{"compound": "TiC", "space_group": "Pm-3m, No. 221", "method": "r2SCAN", "√⟨v_F²⟩ [10⁵ m/s]": 4.29, "ωp,a [eV]": 6.32, "intraband plasma frequency for b-axis polarisation [eV]": 6.32, "unscreened plasma frequency along c [eV]": 6.32}
{"compound": "Ru6NbSc5", "space_group": "P-3m1, No. 164", "method": "r2SCAN", "√⟨v_F²⟩ [10⁵ m/s]": 5.67, "ωp,a [eV]": 5.20, "intraband plasma frequency for b-axis polarisation [eV]": 5.20, "unscreened plasma frequency along c [eV]": 5.70}
{"compound": "Ga4ZnCa", "space_group": "P6/mmm, No. 191", "method": "r2SCAN", "√⟨v_F²⟩ [10⁵ m/s]": 10.42, "ωp,a [eV]": 7.79, "intraband plasma frequency for b-axis polarisation [eV]": 7.79, "unscreened plasma frequency along c [eV]": 5.40}
{"compound": "Chevrel-phase Mo6PbS8", "method": "r2SCAN", "√⟨v_F²⟩ [10⁵ m/s]": 1.46, "ωp,a [eV]": 1.15, "intraband plasma frequency for b-axis polarisation [eV]": 1.15, "unscreened plasma frequency along c [eV]": 1.49}
{"compound": "ZrGeSi", "space_group": "Cmcm, No. 63", "method": "r2SCAN", "√⟨v_F²⟩ [10⁵ m/s]": 6.13, "ωp,a [eV]": 3.91, "intraband plasma frequency for b-axis polarisation [eV]": 2.06, "unscreened plasma frequency along c [eV]": 3.63}
{"compound": "Ti2Ta3B6", "space_group": "Cmmm", "method": "r2SCAN", "√⟨v_F²⟩ [10⁵ m/s]": 5.55, "ωp,a [eV]": 4.56, "intraband plasma frequency for b-axis polarisation [eV]": 3.12, "unscreened plasma frequency along c [eV]": 3.39}
{"compound": "A15 Nb3Sn", "space_group": "Pm-3n", "method": "r2SCAN", "√⟨v_F²⟩ [10⁵ m/s]": 2.63}
{"compound": "Ga3CuTi5", "space_group": "P6_3/mcm, No. 193", "method": "r2SCAN", "√⟨v_F²⟩ [10⁵ m/s]": 2.03, "ωp,a [eV]": 1.51, "intraband plasma frequency for b-axis polarisation [eV]": 1.51, "unscreened plasma frequency along c [eV]": 3.14}
{"compound": "MoZn3", "space_group": "Pm-3m", "method": "r2SCAN", "√⟨v_F²⟩ [10⁵ m/s]": 6.19, "ωp,a [eV]": 4.02, "intraband plasma frequency for b-axis polarisation [eV]": 4.02, "unscreened plasma frequency along c [eV]": 4.02}
{"compound": "Sr3In4Al2", "space_group": "Cm", "method": "r2SCAN", "√⟨v_F²⟩ [10⁵ m/s]": 5.29, "ωp,a [eV]": 2.43, "intraband plasma frequency for b-axis polarisation [eV]": 3.05, "unscreened plasma frequency along c [eV]": 2.02}
{"compound": "Sc4PtAl", "space_group": "F-43m", "method": "r2SCAN", "√⟨v_F²⟩ [10⁵ m/s]": 1.33, "ωp,a [eV]": 1.30, "intraband plasma frequency for b-axis polarisation [eV]": 1.30, "unscreened plasma frequency along c [eV]": 1.30}
{"compound": "Mo5Ge3", "space_group": "I4/mcm, No. 140", "method": "r2SCAN", "√⟨v_F²⟩ [10⁵ m/s]": 3.21, "ωp,a [eV]": 2.98, "intraband plasma frequency for b-axis polarisation [eV]": 2.98, "unscreened plasma frequency along c [eV]": 3.34}
{"compound": "Sn4Sr3", "space_group": "Cmcm, No. 63", "method": "r2SCAN", "√⟨v_F²⟩ [10⁵ m/s]": 3.86, "ωp,a [eV]": 2.79, "intraband plasma frequency for b-axis polarisation [eV]": 1.56, "unscreened plasma frequency along c [eV]": 2.20}
{"compound": "GaIrSr2", "space_group": "R3m, No. 160", "method": "r2SCAN", "√⟨v_F²⟩ [10⁵ m/s]": 4.87, "ωp,a [eV]": 3.60, "intraband plasma frequency for b-axis polarisation [eV]": 3.60, "unscreened plasma frequency along c [eV]": 2.72}
{"compound": "ZnSc2S", "space_group": "Cmcm, No. 63", "method": "r2SCAN", "√⟨v_F²⟩ [10⁵ m/s]": 3.72, "ωp,a [eV]": 3.59, "intraband plasma frequency for b-axis polarisation [eV]": 2.71, "unscreened plasma frequency along c [eV]": 3.77}
{"compound": "Al3Au2", "space_group": "P-3m1, No. 164", "method": "r2SCAN", "√⟨v_F²⟩ [10⁵ m/s]": 10.82, "ωp,a [eV]": 7.06, "intraband plasma frequency for b-axis polarisation [eV]": 7.06, "unscreened plasma frequency along c [eV]": 6.15}
{"compound": "Hf2O", "space_group": "Pnnm, No. 58", "method": "r2SCAN", "√⟨v_F²⟩ [10⁵ m/s]": 4.94, "ωp,a [eV]": 3.69, "intraband plasma frequency for b-axis polarisation [eV]": 3.21, "unscreened plasma frequency along c [eV]": 2.47}
{"compound": "OsMoTa2", "space_group": "Fm-3m, No. 225", "method": "r2SCAN", "√⟨v_F²⟩ [10⁵ m/s]": 6.70, "ωp,a [eV]": 4.27, "intraband plasma frequency for b-axis polarisation [eV]": 4.27, "unscreened plasma frequency along c [eV]": 4.27}
{"compound": "PdSr", "space_group": "Cmcm, No. 63", "method": "r2SCAN", "√⟨v_F²⟩ [10⁵ m/s]": 4.03, "ωp,a [eV]": 1.84, "intraband plasma frequency for b-axis polarisation [eV]": 1.88, "unscreened plasma frequency along c [eV]": 2.15}
{"compound": "Cu3GeSe4", "space_group": "I-42m, No. 121", "method": "r2SCAN", "√⟨v_F²⟩ [10⁵ m/s]": 3.66, "ωp,a [eV]": 3.01, "intraband plasma frequency for b-axis polarisation [eV]": 3.01, "unscreened plasma frequency along c [eV]": 2.94}
{"compound": "δ-TaN", "method": "r2SCAN", "√⟨v_F²⟩ [10⁵ m/s]": 11.18, "ωp,a [eV]": 10.89, "intraband plasma frequency for b-axis polarisation [eV]": 10.89, "unscreened plasma frequency along c [eV]": 10.89}
{"compound": "NiCaGe2", "space_group": "Cmcm, No. 63", "method": "r2SCAN", "√⟨v_F²⟩ [10⁵ m/s]": 6.15, "ωp,a [eV]": 4.91, "intraband plasma frequency for b-axis polarisation [eV]": 3.78, "unscreened plasma frequency along c [eV]": 5.52}
{"compound": "Sc5MgAl4", "space_group": "P4/mmm", "method": "r2SCAN", "√⟨v_F²⟩ [10⁵ m/s]": 3.77, "ωp,a [eV]": 3.32, "intraband plasma frequency for b-axis polarisation [eV]": 3.32, "unscreened plasma frequency along c [eV]": 2.29}
{"compound": "GaNi3Ti4", "space_group": "R-3m, No. 166", "method": "r2SCAN", "√⟨v_F²⟩ [10⁵ m/s]": 1.63, "ωp,a [eV]": 2.60, "intraband plasma frequency for b-axis polarisation [eV]": 2.60, "unscreened plasma frequency along c [eV]": 1.59}
{"compound": "Pd4CsSb12", "space_group": "Im-3, No. 204", "method": "r2SCAN", "√⟨v_F²⟩ [10⁵ m/s]": 4.95, "ωp,a [eV]": 3.71, "intraband plasma frequency for b-axis polarisation [eV]": 3.71, "unscreened plasma frequency along c [eV]": 3.71}
{"compound": "SnAuMg4", "space_group": "Pnma, No. 62", "method": "r2SCAN", "√⟨v_F²⟩ [10⁵ m/s]": 7.12, "ωp,a [eV]": 3.77, "intraband plasma frequency for b-axis polarisation [eV]": 5.90, "unscreened plasma frequency along c [eV]": 3.99}
{"compound": "Y4Ni3Ge", "space_group": "Pmm2", "method": "r2SCAN", "√⟨v_F²⟩ [10⁵ m/s]": 3.05, "ωp,a [eV]": 3.25, "intraband plasma frequency for b-axis polarisation [eV]": 3.45, "unscreened plasma frequency along c [eV]": 1.70}
{"compound": "ZnCu4Ni3", "space_group": "P4mm, No. 99", "method": "r2SCAN", "√⟨v_F²⟩ [10⁵ m/s]": 3.58, "ωp,a [eV]": 4.92, "intraband plasma frequency for b-axis polarisation [eV]": 4.92, "unscreened plasma frequency along c [eV]": 4.86}
{"compound": "ZnSe", "space_group": "Fm-3m, No. 225", "method": "r2SCAN", "√⟨v_F²⟩ [10⁵ m/s]": 3.98, "ωp,a [eV]": 2.40, "intraband plasma frequency for b-axis polarisation [eV]": 2.40, "unscreened plasma frequency along c [eV]": 2.40}
{"compound": "Ti2ON", "space_group": "R-3m, No. 166", "method": "r2SCAN", "√⟨v_F²⟩ [10⁵ m/s]": 5.68, "ωp,a [eV]": 7.14, "intraband plasma frequency for b-axis polarisation [eV]": 7.14, "unscreened plasma frequency along c [eV]": 2.61}
{"compound": "Hf4SiN2", "space_group": "Cmcm, No. 63", "method": "r2SCAN", "√⟨v_F²⟩ [10⁵ m/s]": 3.46, "ωp,a [eV]": 3.57, "intraband plasma frequency for b-axis polarisation [eV]": 2.06, "unscreened plasma frequency along c [eV]": 2.73}
{"compound": "Sn5SbTe4", "space_group": "I4/mmm, No. 139", "method": "r2SCAN", "√⟨v_F²⟩ [10⁵ m/s]": 6.83, "ωp,a [eV]": 3.38, "intraband plasma frequency for b-axis polarisation [eV]": 3.38, "unscreened plasma frequency along c [eV]": 2.29}